Simulation summary

crystal  space group  functional  E_f [eV per atom]
WNbS5  Pm, No. 6  r2SCAN+rVV10  -0.91
GaYO2  Pmmn, No. 59  r2SCAN  -2.71
Ni2InRuO6  R3  r2SCAN+U  -1.37
RuPoBr6  P-31c, No. 163  r2SCAN+rVV10  -0.42
Pd5CoGe3  Pmm2, No. 25  r2SCAN  -0.41
Fe3TaC  P4/mmm, No. 123  r2SCAN  -0.17
Mn2Fe2Rh2AlB2  Cmmm  r2SCAN  -0.50
GaC  P21/c  r2SCAN+rVV10  0.05
Mo2WN  Pmma, No. 51  r2SCAN  -0.19
Fe2Ni2BaN4  P2, No. 3  r2SCAN  -0.25
Nb3Li2O3  Amm2, No. 38  r2SCAN  -1.92
Pb2K2O3  I213, No. 199  r2SCAN+rVV10  -1.45